First-principles data

cubic GaAs, complex of a substitutional Mg impurity at the Ga site and a vacancy on the As sublattice, charge +1, spin 1/2, about C3v symmetry, nucleus: As with 4 Ga at 2.45 to 2.46 Å, 6.03 Å from the atom with the most spin, mean of 6 alike by r²SCAN on HSE06 geometries (remark: this charge is never the stable one; not fully relaxed) → ⁷⁵As nuclear quadrupole coupling constant 10.7 MHz, Voronoi spin population of the atom 0.004 electrons